Simulation summary

[GGA-PBEsol] Ir (#225), Y_Ir at the 1/2⟨110⟩ edge dislocation, b = 1/2⟨110⟩, line direction ⟨112⟩, slip plane (111), defect spacing of 9.4 Å along the line: shortest interatomic distance to Y at the core = 2.89 Å, Loewdin partial charge of the yttrium atom at the dislocation core = -0.12 e, distance from the dislocation core center to the most stable site = 3.0 Å, excess Voronoi cell volume at its preferred segregation site in the solute-free core = 5.1 %
[r²SCAN] AlN (#186), Al-site Y at an a-type TED, Burgers vector 1/3⟨11-20⟩, line along [0001], glide plane (1-100), core structure: 4 ring, one defect per 10.0 Å of line: d_NN(Y), bulk, q = 0 = 2.16 Å, Lowdin charge of Y, bulk defect in charge state 0 = 1.02 e, relaxation volume Ω_rel in the bulk for charge state 0 = 12.7 Å3